First-principles data

Ni₄B₃(1 1 -1) in C2/c by the study of adsorption in HSE06 (starting from r²SCAN's structures) => adsorption energy of O by HSE06 -0.33 eV, adsorption energy of N by HSE06 -0.70 eV, adsorption energy of N less that of O by HSE06 -0.37 eV
YHf2Au7 in P4/nmm, (001) surface by the study of adsorption in HSE06 (starting from r²SCAN's structures) => adsorption energy of O by HSE06 2.96 eV
Ba₄SnAs₄(1 1 0) in P4₂/nmc by the study of adsorption in HSE06 (starting from r²SCAN+rVV10's structures) => adsorption energy of O by HSE06 0.27 eV, adsorption energy of S by HSE06 -0.89 eV, adsorption energy of O less that of S by HSE06 1.16 eV
CuAgAu2 in P4/mmm, (102) surface by the study of adsorption in HSE06 (starting from r²SCAN's structures) => adsorption energy of O by HSE06 2.06 eV, adsorption energy of OH by HSE06 0.63 eV, adsorption energy of O less that of OH by HSE06 1.43 eV
SrCu₂O₄(0 0 1) in I4₁/a, slab: large by the study of adsorption in HSE06 (starting from r²SCAN's structures) => adsorption energy of O by HSE06 2.83 eV
Ti₃Au₃C₂(0001) in R-3m by the study of adsorption in HSE06 (starting from r²SCAN's structures) => adsorption energy of O by HSE06 3.03 eV
TaAg₆Al₂(0 0 1) in I4/mmm by the study of adsorption in HSE06 (starting from r²SCAN's structures) => adsorption energy of O by HSE06 1.46 eV
Ba₂Sr₄C₉(0 0 1) in C2/m by the study of adsorption in HSE06 (starting from r²SCAN's structures) => adsorption energy of O by HSE06 0.20 eV, adsorption energy of S by HSE06 -1.63 eV, adsorption energy of O less that of S by HSE06 1.82 eV
Ta₁₁Ru₆Hg₂(0 1 0) in Cmmm by the study of adsorption in HSE06 (starting from r²SCAN's structures) => adsorption energy of O by HSE06 2.51 eV
Ta₂Ru₃Hg₂(0 0 1) in I4/mmm by the study of adsorption in HSE06 (starting from r²SCAN's structures) => adsorption energy of O by HSE06 2.49 eV
HgCd₂Te₃(1 1 0) in Cmc2₁ by the study of adsorption in HSE06 (starting from r²SCAN+rVV10's structures) => adsorption energy of O by HSE06 2.35 eV, adsorption energy of S by HSE06 0.92 eV, adsorption energy of O less that of S by HSE06 1.43 eV
ordered Ge₀.₇₅Si₀.₂₅(1 0 2) in I-42d by the study of adsorption in HSE06 (starting from r²SCAN's structures) => adsorption energy of O by HSE06 -0.13 eV
YPb₂Ge(0 1 0) in Cmcm by the study of adsorption in HSE06 (starting from r²SCAN's structures) => adsorption energy of O by HSE06 0.17 eV
Mo₆CdB₆(0 0 1) in I-4m2 by the study of adsorption in HSE06 (starting from r²SCAN's structures) => adsorption energy of O by HSE06 1.33 eV
Ga2SbAs in I-42d, (110) surface by the study of adsorption in HSE06 (starting from r²SCAN+rVV10's structures) => adsorption energy of O by HSE06 0.94 eV, adsorption energy of S by HSE06 -0.20 eV, adsorption energy of O less that of S by HSE06 1.13 eV
KHf₂₀Ta₆C₂₄Se₄(0 0 1) in P2/m by the study of adsorption in HSE06 (starting from r²SCAN's structures) => adsorption energy of O by HSE06 2.61 eV
Ba₃ZnSi₂(1 0 -2) in P2₁/c by the study of adsorption in HSE06 (starting from r²SCAN's structures) => adsorption energy of O by HSE06 -1.45 eV, adsorption energy of S by HSE06 -2.33 eV, adsorption energy of O less that of S by HSE06 0.88 eV
BaHgSe₂(1 2 0) in Pmc2₁ by the study of adsorption in HSE06 (starting from r²SCAN+rVV10's structures) => adsorption energy of O by HSE06 1.65 eV, adsorption energy of S by HSE06 0.43 eV, adsorption energy of O less that of S by HSE06 1.22 eV
NaHf₃TaC₃S₂(0001) in R3m by the study of adsorption in HSE06 (starting from r²SCAN's structures) (remark: on one of two sides that nearly tie) => adsorption energy of O by HSE06 1.75 eV
LaGa6 in P4/nbm, (201) surface by the study of adsorption in HSE06 (starting from r²SCAN's structures) => adsorption energy of O by HSE06 -0.51 eV